Compound & Space group & Case & Theory & Remark & Result \\
\hline
Pt1 Sn1 & - & slab model of the (10-10) surface, approximately 7 Å thick, with Pb on the outermost Sn sites & PBEsol & - & average nearest-neighbor distance ⟨dNN⟩ 2.682 Å; separation of the outermost nuclei along the surface normal 5.923 Å; first-neighbor distance from a substitutional site to the film's host atoms 2.806 Å \\
TiIrSi2 & P21/m & - & PBEsol & - & minimum interatomic distance 2.423 Å \\
S1 Sb2 Se1 Te1 & - & neutral V_Se in a sheet, 35-atom host supercell & PBEsol & doubtful & CBM depth below vacuum 5.01 eV \\
WMo2 & I4/mmm & (001) surface, 14.1 Å film & PET-OMAD-S (machine-learned potential) & - & surface energy 3.57 J/m² \\